Computed values

We ran vdW-DF3-opt2 on orthorhombic Sr4Ni2Pt6Si3Ge5 (Fmm2) (remark: doubtful: it includes the strain energy of another functional's geometry) and found that its E_mix (ref. Sr2NiPt3Si4 and Sr2NiPt3Ge4, both P-4m2) is 1.446 meV/atom.